Calculated properties

[PBEsol] HfTiWPd (P4mm): enthalpy of formation = -0.36 eV atom⁻¹
[TM] cubic Mn3 Si1 (Pm-3n, no. 223) (remark: doubtful): enthalpy of formation = -0.32 eV atom⁻¹; vs observed: Mn3 Si1 (Fm-3m): formation enthalpy -114 kJ/mol, or -0.295 eV/atom (298 K)
[rev-vdW-DF2] tetragonal Co1 Ni1 S2 (P-4m2, no. 115): enthalpy of formation = -0.43 eV atom⁻¹
[r²SCAN+SOC] orthorhombic ordered Ta2.5Nb0.5CN2 (Amm2, no. 38) (remark: doubtful: it includes the strain energy of another functional's geometry): enthalpy of formation = -1.03 eV atom⁻¹
[r²SCAN+rVV10] orthorhombic Ag2 Co1 Pt3 Sc2 (Fmmm, no. 69): enthalpy of formation = -0.63 eV atom⁻¹
[PBEsol] TiMoNi2Zn2 (P-3m1): enthalpy of formation = -0.24 eV atom⁻¹
[HSE06] orthorhombic Li2 Na1 Se9 (Imm2, no. 44): enthalpy of formation = -0.39 eV atom⁻¹
[rSCAN] AlAsGeSe (P3m1) (remark: doubtful: it includes the strain energy of another functional's geometry): enthalpy of formation = -0.48 eV atom⁻¹
[PBEsol] hexagonal Al1 Ga1 Sc1 (P-6m2, no. 187): enthalpy of formation = -0.57 eV atom⁻¹
[optB88-vdW] tetragonal Al2 Ca1 Se4 (I422, no. 97): enthalpy of formation = -1.34 eV atom⁻¹
[PBEsol+SOC] hexagonal Ge1 Ir1 Pt1 (P-62m, no. 189) (remark: doubtful: it includes the strain energy of another functional's geometry): enthalpy of formation = -0.12 eV atom⁻¹
[LDA] cubic Ag1 Hf1 Zn2 (Fm-3m, no. 225): enthalpy of formation = -0.17 eV atom⁻¹
[optB88-vdW] tetragonal Lu4 N3 (I4/mmm, no. 139) (remark: doubtful: it includes the strain energy of another functional's geometry): enthalpy of formation = -1.76 eV atom⁻¹
[MACE-MPA-0 (machine-learned potential)] monoclinic C1 Mo1 N2 Ta2 (Pm, no. 6) (remark: doubtful: it relaxed to a cell whose proportions differ from the given one's by over 8%): enthalpy of formation = -0.55 eV atom⁻¹
[PBEsol] trigonal Cd1 O2 Sr1 (P3121, no. 152): enthalpy of formation = -1.86 eV atom⁻¹
[PBEsol] CaPtMnSi2 (I-4m2): enthalpy of formation = -0.72 eV atom⁻¹
[PET-OMat-S (machine-learned potential)] orthorhombic Hf1 V5 (Cmmm, no. 65): enthalpy of formation = 0.11 eV atom⁻¹
[MS0] tetragonal Ni2 Sr1 Zr1 (P4/mmm, no. 123): enthalpy of formation = -0.11 eV atom⁻¹
[HSE06] rhombohedral Ag1 Ga1 Zn2 (R3m, no. 160): enthalpy of formation = 0.00 eV atom⁻¹
[HSE06] tetragonal Ag1 Li1 O4 Sr2 (P4/mmm, no. 123): enthalpy of formation = -1.78 eV atom⁻¹
[PBEsol] cubic Al1 Cu5 (F-43m, no. 216): enthalpy of formation = 0.01 eV atom⁻¹
[r²SCAN+rVV10] tetragonal Ni2 Ta5 (I4/mmm, no. 139): enthalpy of formation = -0.11 eV atom⁻¹
[r2SCAN] tetragonal K1 P3 (I4/mcm, no. 140): enthalpy of formation = 0.02 eV atom⁻¹
[HSE06] hexagonal In1 N2 Ti4 Zn1 (P-6m2, no. 187): enthalpy of formation = -1.14 eV atom⁻¹
[AM05] TaNbB4 (Pmmm), 1 + 1 superlattice: enthalpy of formation = -0.78 eV atom⁻¹
[r2SCAN] trigonal Nb1 S2 Te2 W1 (P3m1, no. 156) (remark: doubtful: it includes the strain energy of another functional's geometry): enthalpy of formation = -0.59 eV atom⁻¹
[HSE06] cubic Al3 Si1 (Pm-3m, no. 221) (remark: doubtful: it includes the strain energy of another functional's geometry): enthalpy of formation = 0.14 eV atom⁻¹
[RPA@r²SCAN] trigonal Ni1 P1 S1 (P3m1, no. 156): enthalpy of formation = -0.13 eV atom⁻¹
[rVV10] orthorhombic Ca2 Co1 Fe3 Si4 (C222, no. 21): enthalpy of formation = -0.46 eV atom⁻¹
[mBEEF] VIrNi (P63/mmc): enthalpy of formation = -0.39 eV atom⁻¹
[LDA+SOC] orthorhombic ordered Mg0.75Hg0.25S0.25Se0.75 (Amm2, no. 38) (remark: doubtful: it includes the strain energy of another functional's geometry): enthalpy of formation = -1.01 eV atom⁻¹
[LDA] cubic Au1 Cu1 Mg1 Sc1 (F-43m, no. 216): enthalpy of formation = -0.52 eV atom⁻¹